Within r2SCAN + SOC, electrons in La4As2O4S5 (P1) is found to have a thermoelectric power (TEP) at 300 K with doping of 1e+18 per cubic centimetre of -666 μV/K, a thermoelectric power (TEP) at 300 K with doping of 1e+19 per cubic centimetre of -467 μV/K, a thermoelectric power (TEP) at 300 K with doping of 1e+20 per cubic centimetre of -270 μV/K and a thermoelectric power (TEP) at 300 K with doping of 1e+21 per cubic centimetre of -85 μV/K.
Holes in SiS2-type beryllium diiodide was studied in r2SCAN + SOC, where its thermoelectric power (TEP) at 300 K with doping of 1e+18 per cubic centimetre equals 487 μV/K, its thermoelectric power (TEP) at 300 K with doping of 1e+19 per cubic centimetre equals 294 μV/K, its thermoelectric power (TEP) at 300 K with doping of 1e+20 per cubic centimetre equals 139 μV/K and its thermoelectric power (TEP) at 300 K with doping of 1e+21 per cubic centimetre equals 72 μV/K.
Within r2SCAN + SOC, holes in orthorhombic ZnPd2PtO6 (Cmmm, no. 65) (remark: The undoped crystal's own electrons and holes change the coefficient by 10 μV/K or more up to 10²⁰ per cm³ at 300 K, up to 10²¹ at 600 K and up to 10²¹ at 900 K, and the second set's often at heavier doping and lower temperature too. Those values hang on the overlap, and on giving electrons and holes the same relaxation time. r2SCAN can close a real gap. HSE06 gives these bands a gap of 0.11 eV) is found to have a thermoelectric power (TEP) at 300 K with doping of 1e+18 per cubic centimetre of 78 μV/K, a thermoelectric power (TEP) at 300 K with doping of 1e+19 per cubic centimetre of 87 μV/K, a thermoelectric power (TEP) at 300 K with doping of 1e+20 per cubic centimetre of 147 μV/K and a thermoelectric power (TEP) at 300 K with doping of 1e+21 per cubic centimetre of 73 μV/K.
Electrons in C6H16O4SSn (P-1) was studied in HSE06 + SOC, where its thermoelectric power (TEP) at 300 K with doping of 1e+18 per cubic centimetre equals -476 μV/K, its thermoelectric power (TEP) at 300 K with doping of 1e+19 per cubic centimetre equals -281 μV/K, its thermoelectric power (TEP) at 300 K with doping of 1e+20 per cubic centimetre equals -112 μV/K and its thermoelectric power (TEP) at 300 K with doping of 1e+21 per cubic centimetre equals -21 μV/K.
Within HSE06 + SOC, conduction electrons in orthorhombic In2Te2S (Imm2, no. 44) is found to have a thermoelectric power (TEP) at 300 K with doping of 1e+18 per cubic centimetre of -263 μV/K, a thermoelectric power (TEP) at 300 K with doping of 1e+19 per cubic centimetre of -100 μV/K and a thermoelectric power (TEP) at 300 K with doping of 1e+20 per cubic centimetre of -79 μV/K.
Within r2SCAN + SOC, holes in monoclinic Zn2Sn2SbP3 (C2, no. 5) (remark: The undoped crystal's own electrons and holes change the coefficient by 10 μV/K or more up to 10¹⁸ per cm³ at 900 K, and the second set's often at heavier doping and lower temperature too. Those values hang on the gap, and on giving electrons and holes the same relaxation time. r2SCAN usually makes a gap too narrow. HSE06 gives these bands a gap of 1.00 eV) is found to have a thermoelectric power (TEP) at 300 K with doping of 1e+18 per cubic centimetre of 374 μV/K, a thermoelectric power (TEP) at 300 K with doping of 1e+19 per cubic centimetre of 199 μV/K, a thermoelectric power (TEP) at 300 K with doping of 1e+20 per cubic centimetre of 97 μV/K and a thermoelectric power (TEP) at 300 K with doping of 1e+21 per cubic centimetre of 42 μV/K.
Within HSE06 + SOC, electrons in CuScHfS4 (Imma) is found to have a thermoelectric power (TEP) at 300 K with doping of 1e+18 per cubic centimetre of -337 μV/K, a thermoelectric power (TEP) at 300 K with doping of 1e+19 per cubic centimetre of -156 μV/K and a thermoelectric power (TEP) at 300 K with doping of 1e+20 per cubic centimetre of -47 μV/K.
Within r2SCAN + SOC, electrons in Cs2BeF4 (Pnma) is found to have a thermoelectric power (TEP) at 300 K with doping of 1e+18 per cubic centimetre of -393 μV/K, a thermoelectric power (TEP) at 300 K with doping of 1e+19 per cubic centimetre of -203 μV/K and a thermoelectric power (TEP) at 300 K with doping of 1e+20 per cubic centimetre of -63 μV/K.
Holes in monoclinic BaCaGeO4 (P21/m, no. 11) was studied in r2SCAN + SOC, where its thermoelectric power (TEP) at 300 K with doping of 1e+18 per cubic centimetre equals 713 μV/K, its thermoelectric power (TEP) at 300 K with doping of 1e+19 per cubic centimetre equals 514 μV/K, its thermoelectric power (TEP) at 300 K with doping of 1e+20 per cubic centimetre equals 316 μV/K and its thermoelectric power (TEP) at 300 K with doping of 1e+21 per cubic centimetre equals 117 μV/K.
Within r2SCAN + SOC, holes in orthorhombic La2MgO4 (Cmce, no. 64) is found to have a thermoelectric power (TEP) at 300 K with doping of 1e+18 per cubic centimetre of 685 μV/K, a thermoelectric power (TEP) at 300 K with doping of 1e+19 per cubic centimetre of 488 μV/K, a thermoelectric power (TEP) at 300 K with doping of 1e+20 per cubic centimetre of 299 μV/K and a thermoelectric power (TEP) at 300 K with doping of 1e+21 per cubic centimetre of 152 μV/K.
Within HSE06 + SOC, holes in triclinic Li2Sr6Cr2ON8 (P-1, no. 2) is found to have a thermoelectric power (TEP) at 300 K with doping of 1e+18 per cubic centimetre of 690 μV/K, a thermoelectric power (TEP) at 300 K with doping of 1e+19 per cubic centimetre of 493 μV/K, a thermoelectric power (TEP) at 300 K with doping of 1e+20 per cubic centimetre of 299 μV/K and a thermoelectric power (TEP) at 300 K with doping of 1e+21 per cubic centimetre of 120 μV/K.
Conduction electrons in monoclinic Ba2BiSbO6 was studied in r2SCAN + SOC, where its thermoelectric power (TEP) at 300 K with doping of 1e+18 per cubic centimetre equals -444 μV/K, its thermoelectric power (TEP) at 300 K with doping of 1e+19 per cubic centimetre equals -254 μV/K, its thermoelectric power (TEP) at 300 K with doping of 1e+20 per cubic centimetre equals -114 μV/K and its thermoelectric power (TEP) at 300 K with doping of 1e+21 per cubic centimetre equals -40 μV/K.
Within r2SCAN + SOC, holes in tetragonal MgHg2CdTe4 (I-42m, no. 121) (remark: The undoped crystal's own electrons and holes change the coefficient by 10 μV/K or more up to 10¹⁸ per cm³ at 600 K and up to 10¹⁹ at 900 K, and the second set's often at heavier doping and lower temperature too. Those values, of which some even have their sign reversed, hang on the gap, and on giving electrons and holes the same relaxation time. r2SCAN usually makes a gap too narrow. HSE06 gives these bands a gap of 0.85 eV) is found to have a thermoelectric power (TEP) at 300 K with doping of 1e+18 per cubic centimetre of 469 μV/K, a thermoelectric power (TEP) at 300 K with doping of 1e+19 per cubic centimetre of 276 μV/K, a thermoelectric power (TEP) at 300 K with doping of 1e+20 per cubic centimetre of 110 μV/K and a thermoelectric power (TEP) at 300 K with doping of 1e+21 per cubic centimetre of 32 μV/K.
Conduction electrons in tetragonal Rb2ScSi4O10F (I4/m, no. 87) was studied in r2SCAN + SOC, where its thermoelectric power (TEP) at 300 K with doping of 1e+18 per cubic centimetre equals -407 μV/K, its thermoelectric power (TEP) at 300 K with doping of 1e+19 per cubic centimetre equals -216 μV/K, its thermoelectric power (TEP) at 300 K with doping of 1e+20 per cubic centimetre equals -68 μV/K and its thermoelectric power (TEP) at 300 K with doping of 1e+21 per cubic centimetre equals -50 μV/K.
Within r2SCAN + SOC, conduction electrons in tungsten aluminium boride MAB phase (remark: The undoped crystal's own electrons and holes change the coefficient by 10 μV/K or more up to 10²¹ per cm³ at 300 K, up to 10²¹ at 600 K and up to 10²¹ at 900 K, and the second set's often at heavier doping and lower temperature too. Those values hang on the overlap, and on giving electrons and holes the same relaxation time. r2SCAN can close a real gap. HSE06 gives these bands no gap) is found to have a thermoelectric power (TEP) at 300 K with doping of 1e+18 per cubic centimetre of -15 μV/K, a thermoelectric power (TEP) at 300 K with doping of 1e+19 per cubic centimetre of -15 μV/K, a thermoelectric power (TEP) at 300 K with doping of 1e+20 per cubic centimetre of -16 μV/K and a thermoelectric power (TEP) at 300 K with doping of 1e+21 per cubic centimetre of -16 μV/K.
Electrons in Ag2HfAs2O6 (C2/m) was studied in HSE06 + SOC, where its thermoelectric power (TEP) at 300 K with doping of 1e+18 per cubic centimetre equals -420 μV/K, its thermoelectric power (TEP) at 300 K with doping of 1e+19 per cubic centimetre equals -228 μV/K, its thermoelectric power (TEP) at 300 K with doping of 1e+20 per cubic centimetre equals -78 μV/K and its thermoelectric power (TEP) at 300 K with doping of 1e+21 per cubic centimetre equals -24 μV/K.